First-principles data

Q: What does r²SCAN give for Ta2Co3Ge (P63/mmc)?
A: The maximum atomic magnetic moment μ$_{max}$ is 1.05 μB, the saturation magnetic polarisation J$_s$ is 0.00 T, the absolute spin polarisation at the Fermi level is 0.00 % and the ferromagnetic stabilization energy relative to the lowest competing magnetic order is -7 meV per magnetic atom.

Q: What does r²SCAN give for Hf2ZrSb (Cmcm)?
A: The shear modulus of elasticity is 35 GPa and the Young's modulus is 94 GPa.

Q: What does r²SCAN give for tetragonal H$_4$NdZr (P4/mmm, no. 123)?
A: The formation energy is -0.66 eV per atom.

Task: estimate the r²SCAN+rVV10 result for Cu2GeSeS2 (Cc).
Answer: shear modulus of elasticity 34 GPa and Young's modulus 90 GPa